{"formula": "B at the coincidence interface of Mo(110) with Ti-terminated TiN(111)", "case": "one solute atom per 0.98 nm², matched at 14:13 surface cells, rotated by 0.8°, TiN strained by 0.2% and -2.7%", "xc": "RPBE", "remark": "not checked against measurements; an idealized interface, with no sites tried inside the TiN", "ΔE_seg for the lowest-energy segregation site, bulk Mo interstitial reference (negative = attractive) [eV]": -1.73}